Simulation summary

RuNi2Al3 (space group P4/mmm) / PBEsol / atomic volume: 12 A^3/atom
Al2SeS (space group P2/m) / SCAN+rVV10 / formation energy from the elements: -0.9 eV atom⁻¹